DFT results

We ran r2SCAN+rVV10 on MgMnTa$_2$Se$_6$ (P$\bar{1}$, No. 2) and found that its density ρ is 6.95 g/cm³, its energy above the convex hull of competing phases is 54 meV atom⁻¹, its cohesive energy (E$_{coh}$) is 4.81 eV/atom and its DOS at the Fermi level is 0.30 per eV per atom.